revTPSS gives K2AuAlI6 (P4/mmm) (at 6 GPa) a D(E) averaged from about 0.2 eV below to about 0.2 eV above EF of 0.088 states/eV per atom.

PBEsol gives SrPt2As2 (P4/nmm) (-0.8% biaxial strain in the (100) plane) a D(E) averaged from about 0.2 eV below to about 0.2 eV above EF of 0.566 states/eV per atom and an avg. in-plane stress (+ = tension) of -1.221 GPa.